[RPBE//rev-vdW-DF2] an adlayer of SiH on Co/Si-terminated CoSi(100), 1.17 nm² cell (remark: not checked against measurements; the surface itself rearranges): mean formation energy per adsorbate (13.7 per nm², against SiH4(g) and H2(g)) = -0.06 eV, mean formation energy per adsorbate (14.5 per nm², against SiH4(g) and H2(g)) = 0.01 eV
[r2SCAN+rVV10//rev-vdW-DF2] adlayer of HfCp on Si-terminated HfSi(210) (axes b < c < a), in-plane cell area 1.07 nm² (remark: not checked against measurements; a forced packing, past saturation): mean formation energy per adsorbate (5.6 per nm², against Hf(s), CH4(g) and H2(g)) = 5.98 eV
[optB88-vdW//rev-vdW-DF2] NH2-covered Si-terminated CoSi2(111), in-plane cell area 1.12 nm² (remark: not checked against measurements; the surface itself rearranges; at best metastable in rev-vdW-DF2): mean formation energy per adsorbate (13.5 per nm², against NH3(g) and H2(g)) = -0.35 eV
[optB88-vdW//rev-vdW-DF2] N adlayer on the Si-terminated NbSi2(10-12) surface, in-plane cell area 1.53 nm² (remark: not checked against measurements; the surface itself rearranges; at best metastable in rev-vdW-DF2): mean formation energy per adsorbate (12.4 per nm², against N2(g)) = -0.89 eV
[r2SCAN+rVV10//rev-vdW-DF2] Si/Ti-terminated (131) surface of C54-type TiSi2 with an adsorbed CH3O layer (lattice constants a < b < c), in-plane cell area 1.11 nm² (remark: not checked against measurements): mean formation energy per adsorbate (0.9 per nm², against CH4(g), H2O(g) and H2(g)) = -0.57 eV, mean formation energy per adsorbate (2.7 per nm², against CH4(g), H2O(g) and H2(g)) = -0.57 eV, mean formation energy per adsorbate (5.4 per nm², against CH4(g), H2O(g) and H2(g)) = -0.26 eV, mean formation energy per adsorbate (6.3 per nm², against CH4(g), H2O(g) and H2(g)) = -0.15 eV, mean formation energy per adsorbate (9.0 per nm², against CH4(g), H2O(g) and H2(g)) = 0.03 eV, mean formation energy per adsorbate (10.0 per nm², against CH4(g), H2O(g) and H2(g)) = 0.21 eV
[RPBE//rev-vdW-DF2] C5H5 overlayer on Si-terminated TaSi2(10-12), in-plane cell area 2.04 nm² (remark: not checked against measurements; the surface itself rearranges): mean formation energy per adsorbate (5.4 per nm², against CH4(g) and H2(g)) = 7.72 eV
[RPBE//rev-vdW-DF2] adlayer of RuCp on Ru/Si-terminated CsCl-type RuSi(110), in-plane cell area 1.7 nm² (remark: not checked against measurements): mean formation energy per adsorbate (4.1 per nm², against Ru(s), CH4(g) and H2(g)) = 7.29 eV
[rev-vdW-DF2] adlayer of CH on silicon-terminated RhSi (011) of MnP prototype (lattice constants b < a < c), in-plane cell area 1.58 nm² (remark: not checked against measurements): mean formation energy per adsorbate (0.6 per nm², against CH4(g) and H2(g)) = 1.97 eV
[r2SCAN+rVV10//rev-vdW-DF2] SiH-covered Si-terminated Mo5Si3(110), in-plane cell area 1.01 nm² (remark: not checked against measurements; at best metastable in rev-vdW-DF2; lies above a mixture of thinner and denser layers in rev-vdW-DF2): mean formation energy per adsorbate (14.9 per nm², against SiH4(g) and H2(g)) = 0.11 eV
[optB88-vdW//rev-vdW-DF2] atomic Ir adlayer on iridium (211), in-plane cell area 1.09 nm² (remark: not checked against measurements; at best metastable in rev-vdW-DF2; lies above a mixture of thinner and denser layers in rev-vdW-DF2): mean formation energy per adsorbate (17.4 per nm², against Ir(s)) = 0.29 eV
[r2SCAN+rVV10//rev-vdW-DF2] an adlayer of TiCp on Al-terminated Al3Ti(110), 1.4 nm² cell (remark: not checked against measurements): mean formation energy per adsorbate (0.7 per nm², against Ti(s), CH4(g) and H2(g)) = 4.30 eV, mean formation energy per adsorbate (2.1 per nm², against Ti(s), CH4(g) and H2(g)) = 4.42 eV, mean formation energy per adsorbate (3.6 per nm², against Ti(s), CH4(g) and H2(g)) = 4.63 eV
[optB88-vdW//rev-vdW-DF2] layer of Cl* adatoms on Si-terminated TiSi(210) (axis convention b < c < a), in-plane cell area 0.97 nm² (remark: not checked against measurements; at best metastable in rev-vdW-DF2; may be far too high, as forms that rebuild the surface were set aside): mean formation energy per adsorbate (13.3 per nm², against Cl2(g)) = -1.33 eV
[rev-vdW-DF2] HCOO on Mo(110), in-plane cell area 1.12 nm² (remark: lies above a mixture of thinner and denser layers in rev-vdW-DF2): mean formation energy per adsorbate (5.3 per nm², against H2O(g), CH4(g) and H2(g)) = -0.03 eV, mean formation energy per adsorbate (8.9 per nm², against H2O(g), CH4(g) and H2(g)) = 0.53 eV
[optB88-vdW//rev-vdW-DF2] O adatom overlayer on Al/Co-terminated CoAl(110), in-plane cell area 0.91 nm² (remark: not checked against measurements): mean formation energy per adsorbate (1.1 per nm², against O2(g)) = -3.31 eV, mean formation energy per adsorbate (4.4 per nm², against O2(g)) = -3.51 eV, mean formation energy per adsorbate (6.6 per nm², against O2(g)) = -3.51 eV, mean formation energy per adsorbate (8.8 per nm², against O2(g)) = -3.51 eV, mean formation energy per adsorbate (11.0 per nm², against O2(g)) = -3.43 eV
[optB88-vdW//rev-vdW-DF2] CHC adlayer on the Si-terminated PtSi(011) surface (axes b < a < c), in-plane cell area 1.58 nm² (remark: not checked against measurements; the surface itself rearranges): mean formation energy per adsorbate (7.6 per nm², against CH4(g) and H2(g)) = 3.75 eV, mean formation energy per adsorbate (10.1 per nm², against CH4(g) and H2(g)) = 3.96 eV, mean formation energy per adsorbate (10.8 per nm², against CH4(g) and H2(g)) = 3.99 eV
[rev-vdW-DF2] an adlayer of CN on Si-terminated tetragonal MoSi2(112), 1.24 nm² cell (remark: not checked against measurements; the surface itself rearranges; lies above a mixture of thinner and denser layers in rev-vdW-DF2; may be far too high, as forms that rebuild the surface were set aside): mean formation energy per adsorbate (12.9 per nm², against CH4(g), NH3(g) and H2(g)) = 2.87 eV
[RPBE//rev-vdW-DF2] NH2* adlayer on Ni–Si-terminated NiSi(010) (cell axes b < a < c), in-plane cell area 1.16 nm² (remark: not checked against measurements; the surface itself rearranges; at best metastable in rev-vdW-DF2; lies above a mixture of thinner and denser layers in rev-vdW-DF2): mean formation energy per adsorbate (10.4 per nm², against NH3(g) and H2(g)) = 0.09 eV
[r2SCAN+rVV10//rev-vdW-DF2] NH2 on Ru(10-15), in-plane cell area 1.35 nm² (remark: a forced packing, past saturation): mean formation energy per adsorbate (16.2 per nm², against NH3(g) and H2(g)) = 0.03 eV
[optB88-vdW//rev-vdW-DF2] (CH3)3CN-covered Al-terminated Al3Ta(110), in-plane cell area 1.86 nm² (remark: not checked against measurements): mean formation energy per adsorbate (4.3 per nm², against CH4(g), NH3(g) and H2(g)) = 2.09 eV
[RPBE//rev-vdW-DF2] CHC adsorbed on Al/Sc-terminated Al3Sc(111), in-plane cell area 1.16 nm² (remark: not checked against measurements; the surface itself rearranges; lies above a mixture of thinner and denser layers in rev-vdW-DF2): mean formation energy per adsorbate (5.2 per nm², against CH4(g) and H2(g)) = 3.86 eV, mean formation energy per adsorbate (8.6 per nm², against CH4(g) and H2(g)) = 4.24 eV
[optB88-vdW//rev-vdW-DF2] CH-covered Si-terminated NiSi2(111), in-plane cell area 1.15 nm² (remark: not checked against measurements; the surface itself rearranges; may be far too high, as forms that rebuild the surface were set aside): mean formation energy per adsorbate (7.8 per nm², against CH4(g) and H2(g)) = 1.58 eV
[r2SCAN+rVV10//rev-vdW-DF2] F-covered Ni(111) surface (atomic F adlayer), in-plane cell area 0.85 nm² (remark: not checked against measurements; its magnetic state may differ from rev-vdW-DF2's): mean formation energy per adsorbate (18.9 per nm², against F2(g)) = -3.00 eV
[rev-vdW-DF2] Ti/γ-TiAl(110) (Al-terminated), in-plane cell area 1.37 nm² (remark: not checked against measurements; the surface itself rearranges): mean formation energy per adsorbate (18.3 per nm², against Ti(s)) = 0.13 eV
[r2SCAN+rVV10//rev-vdW-DF2] CH2CHCH2 on Pt(111), in-plane cell area 1.29 nm²: mean formation energy per adsorbate (5.4 per nm², against CH4(g) and H2(g)) = 2.58 eV, mean formation energy per adsorbate (6.2 per nm², against CH4(g) and H2(g)) = 2.94 eV